DFT results

## ThNBr [P4/nmm]
r²SCAN results
electronic permittivity: 5.38
lowest optical vibration at Γ: 70 cm⁻¹
highest vibration at Γ, with the longitudinal shift: 634 cm⁻¹
mean frequency of the polar vibrations: 90 cm⁻¹

## Hf3CBi [Cmcm]
r2SCAN+rVV10 results
bulk modulus: 134 GPa

## Zn9Pd2Ca3 [Immm]
r2SCAN, harmonic results
lowest optical phonon at Γ (negative if imaginary) by r2SCAN: 52 cm⁻¹
highest phonon at Γ without the LO shift by r2SCAN: 225 cm⁻¹
lowest phonon among the waves that double the cell (negative if imaginary) by r2SCAN: 30 cm⁻¹
most imaginary phonon (negative, or 0 if there is none) by r2SCAN: 0 cm⁻¹
top of the phonon spectrum by r2SCAN: 229 cm⁻¹
mean phonon frequency by r2SCAN: 135 cm⁻¹

## Hf2Ga2Ca3SiO12 [I41/acd], temperature: 300, mass of: Hf, mass: 118.7
Boltzmann equation in r2SCAN, with Hf's mass set to 118.7 results
mean width of the phonons, as a share of their frequency, at 300 K by the Boltzmann equation in r2SCAN, with one element's mass changed: 1.50 %
share of the lattice thermal conductivity that is tunnelling between modes at 300 K by the Boltzmann equation in r2SCAN, with one element's mass changed: 15.66 %
share of the heat-carrying phonons' scattering that is by four-phonon collisions at 300 K by the Boltzmann equation in r2SCAN, with one element's mass changed: 5.1 %
free path beyond which half of the heat is carried at 300 K by the Boltzmann equation in r2SCAN, with one element's mass changed: 45.8 nm